Computed values

Within r²SCAN+rVV10, an unsupported 6-cation-layer (010) slab cleaved from ferroelectric o-HfO₂ (Pca21) (top and bottom surfaces each with 2 adsorbed HCl per 26 Å² cell, polar direction c) (remark: not checked against measurements) is found to have an interlayer spacing between cation layers 1 and 2 (numbered from the surface, averaged over both faces) of 2.288 Å, an interlayer spacing between cation layers 2 and 3 (numbered from the surface, averaged over both faces) of 2.686 Å and an interlayer spacing between cation layers 3 and 4 (numbered from the surface, averaged over both faces) of 2.320 Å.
Within r²SCAN+rVV10, a freestanding Hf₀.₅Zr₀.₅O₂ membrane with (100) faces and 5 cation layers, derived from the monoclinic P21/c polymorph (alternating Hf and Zr planes, bare surfaces) (remark: not checked against measurements) is found to have a separation of cation layers 1 and 2 (layer 1 at the face with the higher vacuum level) of 2.201 Å, a separation of cation layers 2 and 3 (layer 1 at the face with the higher vacuum level) of 2.796 Å, a separation of cation layers 3 and 4 (layer 1 at the face with the higher vacuum level) of 2.214 Å and a separation of cation layers 4 and 5 (layer 1 at the face with the higher vacuum level) of 2.736 Å.
Within r²SCAN+rVV10, a freestanding ZrO₂ membrane with (001) faces and 6 cation layers, derived from the monoclinic P21/c polymorph (uncapped, biaxial strain: +3%) (remark: not checked against measurements) is found to have an interlayer spacing between cation layers 1 and 2 (numbered from the surface, averaged over both faces) of 2.668 Å, an interlayer spacing between cation layers 2 and 3 (numbered from the surface, averaged over both faces) of 2.600 Å and an interlayer spacing between cation layers 3 and 4 (numbered from the surface, averaged over both faces) of 2.601 Å.
a free-standing (110) film of 4 cation layers cut from rutile (P42/mnm) TiO2 (2×1 cell, with 2 × (O added as a peroxide) on each face per 38 Å² cell) was studied in r²SCAN+rVV10 (remark: not checked against measurements), where its interlayer spacing between cation layers 1 and 2 (numbered from the surface, averaged over both faces) equals 3.233 Å and its interlayer spacing between cation layers 2 and 3 (numbered from the surface, averaged over both faces) equals 3.287 Å.